Heusler FeCo2Ge by TM => D(E) averaged from about 0.4 eV below to about 0.4 eV above E_F 0.820 states/eV per atom, spin polarisation of the electronic states near the Fermi level -58.68 %, highest spin magnetic moment among all atomic sites 2.949 Bohr magnetons
GaVO4 (gallium orthovanadate) (space group I-4, no. 82) by SevenNet-l3i5+D3(BJ) (machine-learned potential) => V/N 19.5 A^3/atom